Computed values

Tl2In3Re5O20 (space group C2/c, #15); r2SCAN; magnetic moment per atom 0.0 μ_B/atom
Sc3Ti3N5 (space group P21/c, #14); r2SCAN; enthalpy of formation -1.9 eV atom⁻¹
LiInO2 (space group Pnma); r2SCAN+rVV10; cell volume per atom 11 Å³/atom
HoPaO4 (space group R-3m, #166); r2SCAN; volumetric mass density 9.91 g/cm^3; energy relative to competing phases 11 meV/atom
aluminum monoxycarbide (space group I-42d, #122); r2SCAN; volumetric mass density 3.05 g/cm^3; energy relative to competing phases 102 meV/atom; cohesive energy per atom 5.82 eV atom⁻¹; vs measured: Al2CO (wurtzite type, P63mc): density 3.09 g/cm³ (X-ray density, x-ray diffraction)
BeB2O4 (space group Cc, #9); HSE06; computed E_g (direct) 9.97 eV; volumetric mass density 3.17 g/cm^3; energy relative to competing phases 21 meV/atom
Li2Mg2Hg3Al2S9 (space group Cm); HSE06; computed E_g (direct) 2.88 eV
Sr3LaAlNb4SiO14 (space group P21); r2SCAN; bulk modulus 125 GPa
K2PdAs2S5 (space group Cmcm, #63); r2SCAN; volumetric mass density 3.06 g/cm^3; energy relative to competing phases 78 meV/atom; cohesive energy per atom 3.27 eV atom⁻¹
FeBe2 (space group P3m1); r2SCAN; enthalpy of formation -0.2 eV atom⁻¹
LiHgAl3Si3O12 (space group P63, #173); r2SCAN; cell volume per atom 14 Å³/atom
Y3IrO (010) (space group Cmcm, #63); r2SCAN; work function 3.1 eV
MgAu2Cl4 (space group P2/m); r2SCANh; computed E_g (direct) 4.13 eV; volumetric mass density 4.70 g/cm^3; energy relative to competing phases 76 meV/atom
LuHf2ZrN5 (30-1) (space group Cm, #8); r2SCAN; surface energy per unit area 1.4 J m⁻²
HfZn2Al (212) (space group P4/mmm, #123); r2SCAN; work function 4.0 eV
pentavanadium octasulfide (20-1) (space group C2/m, #12); r2SCAN; r²SCAN adsorption energy E_ads of molecularly adsorbed H2O -0.72 eV